First-principles data

Task: estimate the HSE06 hybrid DFT result for Ge on Al's site next to interstitial N in wurtzite AlN in P63mc (charge +1, spin 1/2, about Cs symmetry, nucleus: Al with 4 N at 1.84 to 1.88 Å, 2.54 Å from the atom with the most spin, mean of 2 alike) (remark: the isotropic part lacks core polarization).
Answer: ²⁷Al isotropic hyperfine coupling constant 55.4 MHz and ²⁷Al dipolar hyperfine coupling b (A$_∥$ = a$_{iso}$ + 2b) 8.42 MHz